NbPt6Ga in P4/mmm
functional: r2SCAN
volume: 15.3 Å³ per atom

Al2 As2 Ca1 in R-3m
functional: WC
volume: 23.2 Å³ per atom

Hg4 Se1 Te3 in P-4m2, on the lattice of Cd4SeTe3
functional: r2SCAN
mean distance to the nearest neighbour: 2.779 Å
mean distance from the Hg site to its 4 nearest neighbours: 2.795 Å

Br1 F2 K3 in Immm
functional: PBEsol
volume: 24.8 Å³ per atom

PbCdSSe in P3m1
functional: LDA
volume: 26.5 Å³ per atom

Al4 Cu1 Rh1 in P4/mcc
functional: HSE06
energy of formation: -0.47 eV per atom

Al2 Pd1 Se4 in P-42m
functional: mBEEF
density of states within about 0.2 eV of the Fermi level: 0.694 states/eV per atom

Mg1 S2 Zn1 in P3m1, +1.2% biaxial strain in the (0001) plane
functional: PBEsol on HSE06 bands+SOC
electron mobility at 300 K (mean over directions): 263.4 cm²/(V s)
electron mobility at 300 K (in the strained plane, on average): 280.7 cm²/(V s)
electron mobility at 300 K (normal to the strained plane): 228.8 cm²/(V s)
hole mobility at 300 K (mean over directions): 18.98 cm²/(V s)
hole mobility at 300 K (in the strained plane, on average): 16.09 cm²/(V s)
hole mobility at 300 K (normal to the strained plane): 24.76 cm²/(V s)

2H-BaNiO3 in P63/mmc
functional: HSE12s
calculated smallest direct gap: 3.543 eV

F2 O6 P2 Ti1 in P-3m1
functional: SevenNet-l3i5+D3(BJ) (machine-learned potential)
volume: 13.0 Å³ per atom

Ni1 Ti2 V3 in R-3m
functional: PET-OMat-S (machine-learned potential)
energy of formation: -0.12 eV per atom

wurtzite BeSe
functional: LDA (VWN)
remark: doubtful: it includes the strain energy of another functional's geometry
energy relative to the zinc blende structure: 5.76 meV/atom

Ga2AlN2P in Imm2
functional: HSE06
volume: 13.7 Å³ per atom

Cs3 Cu1 Rb2 Sb2 in R-3m, +4.5% shear strain between [0001] and [11-20]
functional: PBEsol
energy relative to the unstrained cell: 1.110 meV/atom
shear stress: 0.197 GPa

AgZn2AlO4 in I-42m
functional: SevenNet-l3i5+D3(BJ) (machine-learned potential)
bulk modulus: 123 GPa

YGe2TaO8 in I-4m2
functional: r2SCAN
mean electron mass: 1.78 electron masses

GaAl2N2Sb in P21
functional: LDA
energy of formation: -0.68 eV per atom

Re3 Si1 in Pm-3n
functional: HSE06
remark: without LO-TO splitting
top optical phonon: 305 cm⁻¹

ScTlSSe in P-6m2
functional: PBEsol
energy of formation: -1.33 eV per atom

C2 Nb1 V2 in R-3m
functional: MACE-MPA-0 (machine-learned potential)
elastic constant C44: 84.89 GPa
Poisson's ratio (Hill average): 0.289
longitudinal speed of sound in a polycrystal: 7.630 km/s
transverse speed of sound in a polycrystal: 4.153 km/s
elastic Debye temperature: 617.6 K

C4 Hf1 Si1 Ti2 in P3m1
functional: LDA
lowest optical phonon at the zone centre (negative if imaginary): 74.64 cm⁻¹

W in Im-3m, +1% uniaxial strain along [111], other dimensions held
functional: PET-OMat-S (machine-learned potential)
energy relative to the unstrained cell: 2.351 meV/atom
uniaxial stress, positive in tension: 4.562 GPa

Na1 P1 Pt1 S4 in I4/mcm, at 0.5 GPa
functional: r2SCAN
change in volume: -2.459 %

Cd1 Mg2 O5 Zn2 in R3m
functional: r2SCAN
density: 4.891 g/cm³
mean distance to the nearest neighbour: 1.983 Å
lattice constant a: 3.286 Å
lattice constant c: 40.49 Å
mean distance from the O site to its 4 nearest neighbours: 2.020 Å